clean (2 × 1) Si(001) surface, band of the scissor of GeH2 bonded to Ge (mixed with the scissor of GeH2 bonded to two Ge; one mode per cell) at the reacting site after the step Ge2H6(g) → Ge2H5* + H* (at neighbouring atoms of two dimers in one row (bare Si and bare Ge)), 2.4 nm² supercell
functional: r2SCAN+rVV10
remark: not checked against measurements; the product may have lower forms
per-cell infrared absorption intensity for light polarized normal to the surface: 0.5 km/mol

α-cristobalite SiO$_2$(101) slab bearing 4.9 single silanols (≡Si-OH) per square nanometer of surface, band of the bend of OH bonded to Si (the higher in wavenumber of 2 such; one mode per cell) at the reacting site after the step O-SiMe3* + ZnEt2 → O-ZnEt* + SiMe3Et (earlier: SiMe3(NMe2) binds at O-H and loses NMe2 as HNMe2), 1.6 nm² supercell
functional: r2SCAN+rVV10
remark: not checked against measurements; the product may have lower forms
per-cell infrared absorption intensity for light polarized normal to the surface: 19 km/mol